Calculated properties

r²SCAN on HSE06 geometries run on cubic In₂O₃, missing In atom next to a N atom occupying an O lattice site, charge 0, spin 1, on the In site with 6 O at a mean 2.19 Å, about C1 symmetry, nucleus: In with 5 O at 2.12 to 2.16 Å, 3.42 Å from the atom with the most spin finished: ¹¹⁵In nuclear quadrupole coupling constant = 238 MHz, net unpaired spin inside the atomic Voronoi polyhedron = 0.011 electrons